| Formula | Space group | Case | Theory | δ(Gd) relative to the SmPd3 source [mm/s] | Quadrupolar coupling constant at the Gd nucleus [mm/s] | Principal component of the electric field gradient at the gadolinium site [×10²¹ V/m²] | Asymmetry parameter η of the Gd EFG tensor |
|---|---|---|---|---|---|---|---|
| KGd(SO4)2·H2O | P21/c, No. 14 | Mössbauer signal from 155Gd nuclei | DFT-r2SCAN | 0.61 | 2.41 | 5.48 | 0.77 |